Computed values

- In6IrO12 (R-3, no. 148), temperature: 300: Boltzmann equation in the hybrid HSE06 mean width of the phonons, as a share of their frequency, at 300 K by the Boltzmann equation in HSE06 3.39 %, share of the lattice thermal conductivity that is tunnelling between modes at 300 K by the Boltzmann equation in HSE06 16.25 %
- SrCa2Y6O12 (P-6, no. 174), temperature: 300: Boltzmann equation in the hybrid HSE06 mean width of the phonons, as a share of their frequency, at 300 K by the Boltzmann equation in HSE06 9.38 %
- Mg2VO3 (P-3m1, no. 164), temperature: 300: Boltzmann equation in the hybrid HSE06 mean width of the phonons, as a share of their frequency, at 300 K by the Boltzmann equation in HSE06 0.63 %, share of the lattice thermal conductivity that is tunnelling between modes at 300 K by the Boltzmann equation in HSE06 0.82 %
- La2SnTe (R-3m), temperature: 300: Boltzmann equation in the hybrid HSE06 mean width of the phonons, as a share of their frequency, at 300 K by the Boltzmann equation in HSE06 0.51 %, share of the lattice thermal conductivity that is tunnelling between modes at 300 K by the Boltzmann equation in HSE06 0.72 %
- CaFe3Si4O12 (P21, no. 4), temperature: 300: Boltzmann equation in the hybrid HSE06 mean width of the phonons, as a share of their frequency, at 300 K by the Boltzmann equation in HSE06 2.10 %, share of the lattice thermal conductivity that is tunnelling between modes at 300 K by the Boltzmann equation in HSE06 18.70 %
- Ba2CuTeO6 (I4/mmm, no. 139), temperature: 300, grain: 20: Boltzmann equation in the hybrid HSE06 mean width of the phonons, as a share of their frequency, at 300 K by the Boltzmann equation in HSE06 3.16 %, share of the lattice thermal conductivity that is tunnelling between modes at 300 K by the Boltzmann equation in HSE06 9.19 %
- SbO2(OH) (Fdd2, no. 43): Boltzmann equation in the hybrid HSE06 mean width of the phonons, as a share of their frequency, at 300 K by the Boltzmann equation in HSE06 31.16 %
- Na2TiGeO5 (P4/nmm), temperature: 300: Boltzmann equation in the hybrid HSE06 mean width of the phonons, as a share of their frequency, at 300 K by the Boltzmann equation in HSE06 12.24 %
- ordered In0.75Ga0.25Sb (P-43m, no. 215), temperature: 300: Boltzmann equation in the hybrid HSE06 mean width of the phonons, as a share of their frequency, at 300 K by the Boltzmann equation in HSE06 0.77 %, share of the lattice thermal conductivity that is tunnelling between modes at 300 K by the Boltzmann equation in HSE06 0.82 %
- PtSiSb (Pbca, no. 61), temperature: 300: Boltzmann equation in the hybrid HSE06 mean width of the phonons, as a share of their frequency, at 300 K by the Boltzmann equation in HSE06 0.45 %, share of the lattice thermal conductivity that is tunnelling between modes at 300 K by the Boltzmann equation in HSE06 0.55 %
- KAuSe (Cmcm, no. 63), temperature: 300: Boltzmann equation in the hybrid HSE06 mean width of the phonons, as a share of their frequency, at 300 K by the Boltzmann equation in HSE06 8.17 %
- Mg6Te5Se (C2/m): Boltzmann equation in the hybrid HSE06 mean width of the phonons, as a share of their frequency, at 300 K by the Boltzmann equation in HSE06 10.30 %
- CaVO2 (C2/m, no. 12), temperature: 300: Boltzmann equation in the hybrid HSE06 mean width of the phonons, as a share of their frequency, at 300 K by the Boltzmann equation in HSE06 1.04 %, share of the lattice thermal conductivity that is tunnelling between modes at 300 K by the Boltzmann equation in HSE06 2.34 %
- VBO4 (I-4): Boltzmann equation in the hybrid HSE06 mean width of the phonons, as a share of their frequency, at 300 K by the Boltzmann equation in HSE06 14.79 %
- NiTiTeO6 (P42nm, no. 102), temperature: 300, grain: 50: Boltzmann equation in the hybrid HSE06 mean width of the phonons, as a share of their frequency, at 300 K by the Boltzmann equation in HSE06 1.30 %, share of the lattice thermal conductivity that is tunnelling between modes at 300 K by the Boltzmann equation in HSE06 2.77 %
- LiSmMo2O8 (P2/c, no. 13): Boltzmann equation in the hybrid HSE06 mean width of the phonons, as a share of their frequency, at 300 K by the Boltzmann equation in HSE06 11.59 %
- MgMnTe2 (P-4m2), temperature: 300: Boltzmann equation in the hybrid HSE06 mean width of the phonons, as a share of their frequency, at 300 K by the Boltzmann equation in HSE06 1.00 %, share of the lattice thermal conductivity that is tunnelling between modes at 300 K by the Boltzmann equation in HSE06 0.00 %
- Gd2SnI2 (P-3m1, no. 164), temperature: 300: Boltzmann equation in the hybrid HSE06+D3 mean width of the phonons, as a share of their frequency, at 300 K by the Boltzmann equation in HSE06 0.77 %, share of the lattice thermal conductivity that is tunnelling between modes at 300 K by the Boltzmann equation in HSE06 1.35 %
- Y2CTe (R-3m, no. 166), temperature: 300: Boltzmann equation in the hybrid HSE06 mean width of the phonons, as a share of their frequency, at 300 K by the Boltzmann equation in HSE06 2.41 %, share of the lattice thermal conductivity that is tunnelling between modes at 300 K by the Boltzmann equation in HSE06 2.36 %
- Mg4VO5 (R-3m, no. 166), temperature: 300: Boltzmann equation in the hybrid HSE06 mean width of the phonons, as a share of their frequency, at 300 K by the Boltzmann equation in HSE06 0.77 %, share of the lattice thermal conductivity that is tunnelling between modes at 300 K by the Boltzmann equation in HSE06 2.08 %
- BaLaF5 (P21/c, no. 14), temperature: 300: Boltzmann equation in the hybrid HSE06 mean width of the phonons, as a share of their frequency, at 300 K by the Boltzmann equation in HSE06 8.70 %
- BaCu2O3 (Cmmm, no. 65), temperature: 300: Boltzmann equation in the hybrid HSE06 mean width of the phonons, as a share of their frequency, at 300 K by the Boltzmann equation in HSE06 2.56 %, share of the lattice thermal conductivity that is tunnelling between modes at 300 K by the Boltzmann equation in HSE06 4.46 %
- NiFe2O4 (P4122, no. 91), temperature: 300, grain: 20: Boltzmann equation in the hybrid HSE06 mean width of the phonons, as a share of their frequency, at 300 K by the Boltzmann equation in HSE06 1.42 %, share of the lattice thermal conductivity that is tunnelling between modes at 300 K by the Boltzmann equation in HSE06 2.80 %
- Ba3SrTa2O9 (P63/m, no. 176), temperature: 300: Boltzmann equation in the hybrid HSE06 mean width of the phonons, as a share of their frequency, at 300 K by the Boltzmann equation in HSE06 8.59 %
- Cu3InTe4 (P-4m2), temperature: 300: Boltzmann equation in the hybrid HSE06 mean width of the phonons, as a share of their frequency, at 300 K by the Boltzmann equation in HSE06 2.02 %, share of the lattice thermal conductivity that is tunnelling between modes at 300 K by the Boltzmann equation in HSE06 2.02 %
- Na2CrO4 (Cmcm, no. 63), temperature: 300: Boltzmann equation in the hybrid HSE06 mean width of the phonons, as a share of their frequency, at 300 K by the Boltzmann equation in HSE06 15.64 %
- Hf2MoO6 (P-1), temperature: 300: Boltzmann equation in the hybrid HSE06 mean width of the phonons, as a share of their frequency, at 300 K by the Boltzmann equation in HSE06 1.34 %, share of the lattice thermal conductivity that is tunnelling between modes at 300 K by the Boltzmann equation in HSE06 1.78 %
- MgNi4O8 (R-3m, no. 166), temperature: 300: Boltzmann equation in the hybrid HSE06 mean width of the phonons, as a share of their frequency, at 300 K by the Boltzmann equation in HSE06 0.70 %, share of the lattice thermal conductivity that is tunnelling between modes at 300 K by the Boltzmann equation in HSE06 1.00 %
- MgNi2F6 (P42/mnm, no. 136), temperature: 300, grain: 20: Boltzmann equation in the hybrid HSE06 mean width of the phonons, as a share of their frequency, at 300 K by the Boltzmann equation in HSE06 1.44 %, share of the lattice thermal conductivity that is tunnelling between modes at 300 K by the Boltzmann equation in HSE06 4.05 %
- KGdS4 (P4/nbm, no. 125), temperature: 300: Boltzmann equation in the hybrid HSE06 mean width of the phonons, as a share of their frequency, at 300 K by the Boltzmann equation in HSE06 2.16 %, share of the lattice thermal conductivity that is tunnelling between modes at 300 K by the Boltzmann equation in HSE06 4.63 %
- Ca2Al4Si5O18 (Cccm, no. 66), temperature: 300: Boltzmann equation in the hybrid HSE06 mean width of the phonons, as a share of their frequency, at 300 K by the Boltzmann equation in HSE06 1.21 %, share of the lattice thermal conductivity that is tunnelling between modes at 300 K by the Boltzmann equation in HSE06 10.45 %
- MnTaO4 (P-1, no. 2), temperature: 300: Boltzmann equation in the hybrid HSE06 mean width of the phonons, as a share of their frequency, at 300 K by the Boltzmann equation in HSE06 1.67 %, share of the lattice thermal conductivity that is tunnelling between modes at 300 K by the Boltzmann equation in HSE06 4.71 %